* NbTa2C3 (space group #71): DFT-PBEsol average volume per atom 10.9 Å³ per atom
* Al2PAs (space group #160), point defect Sn(As), 14.3% Sn: DFT-PBE calculated largest spacing between adjacent energy levels near the Fermi level 0.999 eV, calculated E_LUMO − E_HOMO 0.000 eV